Simulation summary

| crystal | space group | system | theory | remark | result |
|---|---|---|---|---|---|
| A-type lanthanum(III) oxide | - | Hf_La–Y_La center, charge 0, spin 1/2, about C1 symmetry, nucleus: La with 7 O at 2.34 to 2.75 Å, 3.85 Å from the atom with the most spin | r2SCAN on HSE06 geometries | - | spin-up minus spin-down electron count in the atom's Voronoi cell 0.007 electrons |
| Mo(CO)6 adsorbed on bare GaAs(110) | - | coverage 0.74 per nm², intact | HSE06-D3//r2SCAN+rVV10 | the same calculation in r2SCAN+rVV10 missed its lab check | adsorption energy, defined as E(adsorbate/surface) − E(surface) − E(free adsorbate) -0.73 eV |
| cadmium(II) sulfide | F-43m | under uniaxial tension along [100], all other stress components relaxed | r2SCAN | past the first instability in r2SCAN | transverse strain along [010] at 25% tensile strain -8.8 %; transverse strain along [010] at 27.5% tensile strain -9.3 %; transverse strain along [010] at 30% tensile strain -9.9 %; transverse strain along [010] at 32.5% tensile strain -10.3 %; transverse strain along [010] at 35% tensile strain -10.7 %; transverse strain along [010] at 37.5% tensile strain -11.1 % |
| diamond-cubic germanium | - | P_Ge–Sb_Ge center, at the measured lattice, charge 0, C3v symmetry, local vibrational mode: the only one, 2-fold degenerate | PBEsol | - | harmonic frequency calculated in the 64-atom host supercell with one k-point 368 cm^-1 |
| cubic gallium monophosphide | - | S_P–V_Ga center, charge -1, spin 1/2, about Cs symmetry, nucleus: P with 3 Ga at 2.33 to 2.37 Å, with the most spin, mean of 2 alike | PBEsol on HSE06 geometries | the isotropic part lacks core polarization; in a test radical the isotropic part was over 25% off the all-electron value | isotropic ³¹P hyperfine coupling constant 381 MHz; ³¹P anisotropic hyperfine coupling constant b (A∥ = a + 2b) 88.7 MHz |
| SiH2I2 adsorbed on α-cristobalite SiO2(101) with 4.9 F per nm² | - | coverage 0.61 per nm², intact | rev-vdW-DF2//r2SCAN+rVV10 | not checked against measurements | adsorption energy, defined as E(adsorbate/surface) − E(surface) − E(free adsorbate) -0.39 eV |
| AlH3Cl* + NiCl* → AlH2Cl* + NiHCl* step on the (100) surface of NiAl with Al termination | - | - | rev-vdW-DF2 | this method puts whole depositions too far uphill | reaction energy for separately adsorbed reactants and products -0.18 eV |
| bare (10-10) surface of AlN | - | ordered monolayer of the phosphonic acid C6H7O3P (R-PO(OH)2 → RPO3H* + H*, R = phenyl, H* on a surface anion), areal density 4.32 nm⁻², 2-molecule supercell | r2SCAN+rVV10 on rev-vdW-DF2 geometries | this kind of calculation missed its lab check; such changes were mostly too negative; protons moved, so the layer isn't quite the equation's product; the molecules pull a cation off the surface, and may etch it | work function change upon coating (vacuum level shift, no band bending) -0.23 eV |
| monoclinic zirconium oxide | - | B_i, μi = μi(pure element) for every species | HSE06 | a lower state may be missing; not checked against measurements | defect formation energy at the valence band maximum (q = -3) 18.14 eV |
| molybdenum monophosphide | P-6m2 | diffusion of interstitial chlorine, via kick-out of P by Cl, along the fastest diffusion direction, [001] | r2SCAN+rVV10 + harmonic transition-state theory on rescaled r2SCAN geometries and vibrations | not checked against measurements; the small cell strains the saddle, raising its energy; one saddle of the network is mostly a move of host atoms, with an assumed prefactor; most of the impurity would be trapped at vacancies, so a measured diffusivity would be lower; reaching this path from the most stable site may cost more | log10 of the diffusion coefficient in m²/s at 100 °C -42.4; log10 of the diffusion coefficient in m²/s at 400 °C -25.9; log10 of the diffusion coefficient in m²/s at 800 °C -18.3; diffusion activation energy Q (from the slope of the Arrhenius plot at 400 °C) 2.74 eV; log10 D0 (D0 in m²/s, T = 400 °C) -5.4 |
| solid Re(C5H4I)(CO)3 (C5H4I has SMILES Ic1cc[cH-]c1) | - | crystal type: molecular, space group: P212121, formula units per primitive cell: 4 | PBE0-D4//rev-vdW-DF2 | the same calculation in rev-vdW-DF2 missed its lab check on differences between like compounds | electronic sublimation energy (no vibrational corrections) 102.4 kJ mol⁻¹; heat of sublimation at 298 K 97.2 kJ mol⁻¹; D4 term of the sublimation energy excluding zero-point and thermal effects 95.3 kJ mol⁻¹ |
| cyclo-C(CO)CHCHCHCH adsorption structure on Ir(100) | - | - | RPBE//rev-vdW-DF2 | the same calculation in rev-vdW-DF2 missed its lab check | energy of adsorption (negative = exothermic) -2.41 eV; ΔE_form with H2O, CH4 and H2 gases as the energy reference 7.36 eV |
| tantalum disilicide | P6_222 | iridium impurity atoms dissolved, Δμi ≤ 0 and vacancy E_f ≥ 0 as the only bounds on the rich limits, no limits from other compounds | RPBE on r2SCAN geometries | the same calculation in r2SCAN missed its lab check; this route is in doubt | activation energy for Ta-vacancy-mediated diffusion at equilibrium under Ta-rich conditions, referenced to the most stable site 9.32 eV; Si-rich equilibrium activation enthalpy of diffusion via V_Ta, with its most stable site as the zero of energy 6.85 eV |
| initially bare Al(110), then modified (added Cl: 1.1 per nm²) | - | recoil ejection of Cl from the surface, kick along the outward normal to the Cl atom, which has 1 Cl-Al bond to the surface and is outermost, 0.90 nm² cell at 0 K, one trajectory after a recoil of 4.867 eV | r2SCAN molecular dynamics | the fragment may still share charge with the slab where its flight was stopped | potential energy gain after 111.29 fs 3.97 eV |
| the reaction Pt(CH3)3(Cp)* → Pt(cyclo[CCHCHCHCH])(CH3)3* + H* on Si-terminated PtSi(011) (axes b < a < c) precovered with 2.5 H per nm² | - | 1.58 nm² cell | harmonic transition-state theory on optB88-vdW//rev-vdW-DF2 | the same calculation in rev-vdW-DF2 missed its lab check on clean surfaces' barriers; any barrier to entering the layer is left out; may be too fast, as any rise to the separated fragments isn't counted | log10(sr) at 300 °C, with sr the reactive sticking coefficient without blocking by the layer -2.8 |
| amorphous In-Zn oxide (In:Zn = 1:2) | - | In atom (bonded to 4 O; to 5 O without the defect; 3.50 Å from the defect) at interstitial H (charge +1; as a hydroxyl; nearest metals In at 2.5 Å, In at 2.5 Å, In at 2.6 Å, In at 2.7 Å and In at 3.5 Å) | r2SCAN | such values missed their lab check, which had only other elements; a learned potential made the glass; includes a lasting rearrangement of the glass | ¹¹⁵In nuclear quadrupole coupling constant (C_Q) -310 MHz; electric field gradient asymmetry parameter 0.15 |
| amorphous multicomponent oxide with In, Ga and Zn cations in a mole ratio of 1:1:4 | - | random atom, free of defects | r2SCAN ΔSCF | not checked against measurements; a learned potential made the glass | ΔBE(Zn 2p) relative to the Zn mean in the defect-free film (min of 12 sites) -0.55 eV; Zn 2p core-level binding energy shift relative to the Zn average in the defect-free film (maximum over 12 sites) 0.43 eV; dispersion (1 s.d.) of zinc 2p core-level shifts among 12 sites 0.25 eV; mean Zn 2p core-level binding-energy shift over the 9 sites bonded to 4 O (relative to the Zn mean in the defect-free film) 0.01 eV; mean Zn 2p core-level binding-energy shift over the 3 sites bonded to 5 O (relative to the Zn mean in the defect-free film) -0.02 eV |
| amorphous In-Zn-O with In:Zn = 5:1 | - | O atom (bonded to 3 In and 1 Zn; 2.80 Å from the defect) at an O vacancy holding two H (charge 0; as two H on metals; the missing O was bonded to 3 In; nearest metals In at 2.0 Å, In at 2.3 Å, In at 2.5 Å, Zn at 2.9 Å and In at 3.4 Å) | LAK on r2SCAN geometries | such values missed their lab check; a learned potential made the glass | C_Q (e²qQ/h) of ¹⁷O 2.65 MHz |
| non-polar orthorhombic (Pbcn) HfO2 with Er on 6.25% of the cation sites and compensating vacancies on 1.56% of the O sites | - | clamped to the polar phase's (001) plane at -2% biaxial strain, in its own lowest orientation, one quasi-random Hf30Er2O63 cell | HSE06 on r2SCAN+rVV10 geometries | not checked against measurements; 4f levels left out | highest occupied state relative to that of the polar Pca2_1 film (anion alignment) -0.34 eV; ΔEC relative to the polar Pca21 film (aligned at the anions) -0.26 eV |
| wurtzite beryllium monoxide | P6_3mc | B_O, defects of charge -3 at 1×10²⁰ cm⁻³, no scattering by free electrons or holes, mean over crystal directions | r2SCAN + T-matrix and Boltzmann transport | this method missed its lab check on dopants that give free carriers; the defect's scattering is probably a little low | LTC at 300 K with the defect modelled solely by changes in interatomic force constants 134 W/m-K |
| diffusion of the interstitial C along the coincidence interface of tetragonal MoSi2(110) with Ta-terminated WC-type TaN(0001) | - | near-coincidence 4:9 cell, rotated through 0.1°, TaN layer under 2.8% and 2.5% in-plane strain | PBEsol | the same calculation in r2SCAN missed its lab check; an idealized interface | defect segregation energy with respect to bulk MoSi2 (negative = bound) -3.94 eV |
| reaction CH3OH* → CH3* + OH* on Ru(0001) precovered with 1.9 (Cp) per nm² | - | A = 1.59 nm² | rev-vdW-DF2 | this method missed its lab check on clean surfaces' barriers; the clean surface's cell may differ in width | transition-state energy relative to that on the clean surface, both referenced to the gas phase 0.10 eV |
| gold (111) surface, bare before adsorption, with 13.7 × 10¹⁴ F atoms/cm² adsorbed | - | reaction 1/2 F2(g) → F(surface), cell area 0.87 nm² | r2SCAN+rVV10 | this method missed its lab check; a rebuilt layer, which a real surface needn't reach | mean reaction energy between zero coverage and this coverage -1.78 eV; average reaction energy from 10.3 per nm² to this coverage -1.67 eV |
| amorphous InGaZnO4 | - | reaction Ga-O + CH3OH → Ga-OCH3 + H-O of one molecule with one Ga-O bond, at one 1.84 Å bond picked for a low transition state, with the attacked Ga bonded to 4 O, and the leaving O to 3 Ga at angles of 114° and 152° to the bond, at the transition state | r2SCAN+rVV10 | a learned potential made the glass; other bonds change too; the attacked bond doesn't fully break; a higher saddle may lie on the way | imag. freq. (rest of host fixed) 244 cm^-1; Ga–O distance for the scissile bond (attacked to departing atom) 1.94 Å; distance between the attacked Ga and the O of the molecule 2.48 Å; O(molecule)–H(transferred) distance 1.20 Å; distance d(O–H) between the leaving and transferred atoms 1.21 Å |